First-principles data

According to AM05, monoclinic ordered Sc0.5Al0.25In0.25N (Pm) (remark: doubtful: it includes the strain energy of another functional's geometry) has an enthalpy of formation of -1.10 eV per atom.
According to r2SCAN+rVV10, a 2D sheet of trigonal CoMg2Br6 (P-31m) (1L nanosheet) has an enthalpy of formation of -1.50 eV per atom.
At the PBEsol level, tetragonal W3Ta2 (P4/mmm) shows an enthalpy of formation of -0.10 eV per atom.
At the HSE06 level, monoclinic Zr2Y3CaN6 (C2/m) (remark: doubtful: it includes the strain energy of another functional's geometry) shows an enthalpy of formation of -1.74 eV per atom.
According to r2SCAN, rhombohedral AlIn6N7 (R3m) has an enthalpy of formation of -0.24 eV per atom.
At the SevenNet-l3i5 (machine-learned potential) level, orthorhombic Ni2Cu3Rh3 (Amm2) shows an enthalpy of formation of 0.07 eV per atom.
At the PBEsol level, Rh5NiAl6 (Immm) shows an enthalpy of formation of -1.00 eV per atom.
At the SCAN level, cubic ReRa2AgS6 (Fm-3m) (remark: doubtful: it includes the strain energy of another functional's geometry) shows an enthalpy of formation of -0.91 eV per atom.
According to PBEsol, Re2WNi12 (I4/m) has an enthalpy of formation of -0.10 eV per atom.
At the MS2 level, trigonal FeMg2BaH8 (P-3m1) (remark: doubtful: it includes the strain energy of another functional's geometry) shows an enthalpy of formation of -0.48 eV per atom.
According to r2SCAN+SOC, tetragonal ordered Cd0.2Hg0.8Te (I-4) has an enthalpy of formation of -0.29 eV per atom.
At the r2SCAN level, tetragonal RhSc5Mg4 (P4/mmm) shows an enthalpy of formation of -0.25 eV per atom.
At the MACE-MPA-0+D3(BJ) (machine-learned potential) level, monoclinic Tl3Rb6AsP2 (C2) shows an enthalpy of formation of -0.22 eV per atom.
At the HSE06 level, beta-TeO3 (remark: doubtful) shows an enthalpy of formation of -0.78 eV per atom. Experiment gives it a formation enthalpy of -348 kJ/mol (298 K).
At the PET-OMAD-S (machine-learned potential) level, CaY2InN (P4/mmm) shows an enthalpy of formation of -1.04 eV per atom.
At the revTPSS level, WS2O (Cmme) (remark: doubtful: it includes the strain energy of another functional's geometry) shows an enthalpy of formation of -0.67 eV per atom.
At the r2SCAN level, trigonal V5TiS6 (P-31m) shows an enthalpy of formation of -1.10 eV per atom.
At the r2SCAN level, K2PbMoWO8 (R3m) shows an enthalpy of formation of -2.20 eV per atom.
According to PET-OMAD-S (machine-learned potential), orthorhombic Ga8Rh5IrLa4Mg2 (Fmm2) (remark: doubtful: it relaxed to a cell whose proportions differ from the given one's by over 8%) has an enthalpy of formation of -0.67 eV per atom.
At the optB86b-vdW level, tetragonal SnSr2O4 (P42/ncm) (remark: doubtful: it includes the strain energy of another functional's geometry) shows an enthalpy of formation of -2.64 eV per atom.
At the PET-MAD-S 1.6 (machine-learned potential) level, orthorhombic AgFrS (Cmcm) shows an enthalpy of formation of -0.75 eV per atom.
At the PET-OMAD-S (machine-learned potential) level, SrCa3Zn2 (P4/mmm) shows an enthalpy of formation of -0.14 eV per atom.
According to PET-OMat-S (machine-learned potential), tetragonal MgCN2 (I-42d) has an enthalpy of formation of -0.64 eV per atom. In experiments on MgCN2 (R-3m), the formation enthalpy is -60.3 kcal/mol (298 K).
At the vdW-DF3-opt1 level, orthorhombic Zn5Pd (Amm2) (remark: doubtful: it includes the strain energy of another functional's geometry) shows an enthalpy of formation of -0.21 eV per atom.